When the aqueous cleavage of the Si-H bond of Si(OSiH3)(SiH3)2-H (a cluster model of silicon's native oxide) by water (3 further explicit waters, in pure water, associative path) is calculated with LC-ωPBE-D3(BJ)/SMD//B3LYP-D4 (remark: this method missed its lab check), the ΔG‡ at 25 °C (maximum rise in G from the reactants or any prior minimum) is 93.9 kJ mol⁻¹ and the log10 of the reaction rate per bond in 1/s from the Eyring equation for pure water at 25 °C is -3.6.

We ran PBE0-D3(BJ)/SMD//B3LYP-D4 on the aqueous reaction of HCl with Si(NH2)3–NHSiH3 (a molecular model of silicon nitride) to cleave the Si–N linkage (3 further explicit waters, etchant at 1 mol/L, its parts already together, associative path) (remark: this method missed its lab check; probably overstates the barrier, as another protonated group would leave first; ωB97M-V's Si-N barriers are far below those from measured etch rates) and found that its Gibbs free energy barrier at 25 °C (largest rise from the reactants or any preceding minimum, including off-path minima) is 131.4 kJ mol⁻¹ and its log10 of the per-bond transition state theory rate in s⁻¹ at 25 °C with 1 M preformed etchant complex is -10.2.

When Si–N bond scission in Si(NH2)3-NHBH2, a molecular model of SiBN, via acidic hydrolysis with H3O⁺ in water (3 further explicit waters, etchant at 1 mol/L, associative path) is calculated with r²SCAN-D4/SMD//B3LYP-D4 (remark: this method missed its lab check; probably overstates the barrier, as another protonated group would leave first; ωB97M-V's Si-N barriers are far below those from measured etch rates), the ΔG‡ at 25 °C (maximum rise in G from the reactants or any prior minimum) is 107.4 kJ mol⁻¹ and the log₁₀(k_TST/s⁻¹) per bond (25 °C, [etchant] = 1 M) is -6.0.

We ran ωB97M-V/C-PCM//B3LYP-D4 on the aqueous oxidation of the Ge-Ge bond of Ge(GeH3)2(OH)-GeH3 (a cluster model of germanium) by HO2⁻ (3 further explicit waters, etchant at 1 mol/L, an alternative to the lowest path found, multistep oxidation) (remark: this method missed its lab check; rough, as a constrained structure stands in for a saddle; ωB97M-V's barriers for Ge and SiGe are far above those from measured etch rates) and found that its ΔG‡ at 25 °C (maximum rise in G from the reactants or any prior minimum) is 72.5 kJ mol⁻¹.

We ran LC-ωPBE-D3(BJ)/SMD//B3LYP-D4 on the aqueous-phase hydrolysis of the Si-O linkage by water in the Si(OSiH3)2(OCH3)-OSiH3 cluster representing SiO2 (3 further explicit waters, in pure water, associative path) (remark: this method missed its lab check) and found that its ΔG‡ at 25 °C (maximum rise in G from the reactants or any prior minimum) is 84.5 kJ mol⁻¹ and its log10 of the reaction rate per bond in 1/s from the Eyring equation for pure water at 25 °C is -2.0.

When the scission of the germanium–oxygen bond in GeF3-OSiH3 (a molecular model for the oxide of SiGe) by HCl in water (3 further explicit waters, etchant at 1 mol/L, its parts already together, an alternative to the lowest path found, associative path) is calculated with LC-ωPBE-D3(BJ)/SMD//B3LYP-D4 (remark: this method missed its lab check; rough, as a constrained structure stands in for a saddle), the ΔG‡ at 25 °C (maximum rise in G from the reactants or any prior minimum) is 37.1 kJ mol⁻¹.

We ran LC-ωPBE-D3(BJ)/SMD//B3LYP-D4 on silicon–chlorine bond scission in SiH3-Cl on reaction with HF2⁻ under aqueous conditions (3 further explicit waters, etchant at 1 mol/L, associative path) (remark: this method missed its lab check; rough, as its top isn't a saddle) and found that its ΔG‡ at 25 °C (maximum rise in G from the reactants or any prior minimum) is 25.4 kJ mol⁻¹ and its log₁₀(k_TST/s⁻¹) per bond (25 °C, [etchant] = 1 M) is 8.3.

When the breaking of the Si-Ge bond in a cluster model of SiGe, SiH(SiH3)2-GeH3, on reaction with HF in the aqueous phase (3 further explicit waters, etchant at 1 mol/L, associative path) is calculated with ωB97M-V/SMD//B3LYP-D4 (remark: this method missed its lab check; ωB97M-V's barriers for Ge and SiGe are far above those from measured etch rates), the ΔG‡ at 25 °C (maximum rise in G from the reactants or any prior minimum) is 106.1 kJ mol⁻¹, the log₁₀(k_TST/s⁻¹) per bond (25 °C, [etchant] = 1 M) is -5.8 and the log10 of the bimolecular Eyring rate constant per bond (L mol⁻¹ s⁻¹, 25 °C, dilute limit) is -5.8.

When the aqueous cleavage of the Si-O bond of Si(CH3)-O at a corner of the cage Si4O6, whose other corners bear H (a cluster model of a low-k organosilicate) by H3PO4 (3 further explicit waters, etchant at 1 mol/L, associative path) is calculated with LC-ωPBE-D3(BJ)/SMD//B3LYP-D4 (remark: this method missed its lab check), the ΔG‡ at 25 °C (maximum rise in G from the reactants or any prior minimum) is 65.7 kJ mol⁻¹ and the log₁₀(k_TST/s⁻¹) per bond (25 °C, [etchant] = 1 M) is 1.3.

We ran PBE0-D3(BJ)/SMD//B3LYP-D4 on the aqueous oxidation of the Ge-Si bond of Ge(SiH3)(OH)2-SiH3 (a cluster model of SiGe) by HO2⁻ (3 further explicit waters, etchant at 1 mol/L, a second alternative to the lowest path found, multistep oxidation) (remark: this method missed its lab check; rough, as a constrained structure stands in for a saddle; ωB97M-V's barriers for Ge and SiGe are far above those from measured etch rates) and found that its ΔG‡ at 25 °C (maximum rise in G from the reactants or any prior minimum) is 27.1 kJ mol⁻¹.

When the aqueous cleavage of the Si-O bond of Si(OH)2-O in the ring Si(OH)2O(Si(OH)2O)2 (a cluster model of strained SiO2) by acid hydrolysis with H3O⁺ (3 further explicit waters, etchant at 1 mol/L, associative path) is calculated with ωB97M-V/SMD//B3LYP-D4 (remark: this method missed its lab check; probably too high, as the hydronium must stay beside the bond), the ΔG‡ at 25 °C (maximum rise in G from the reactants or any prior minimum) is 88.4 kJ mol⁻¹, the log₁₀(k_TST/s⁻¹) per bond (25 °C, [etchant] = 1 M) is -2.7 and the log10 of the bimolecular Eyring rate constant per bond (L mol⁻¹ s⁻¹, 25 °C, dilute limit) is -2.7.

When Ge–O bond cleavage in Ge(OH)3-OSiH3 (a cluster model of SiGe oxide) by aqueous H2PO4⁻ (3 further explicit waters, etchant at 1 mol/L, an alternative to the lowest path found, associative path) is calculated with ωB97M-V/SMD//B3LYP-D4 (remark: this method missed its lab check), the ΔG‡ at 25 °C (maximum rise in G from the reactants or any prior minimum) is 35.2 kJ mol⁻¹.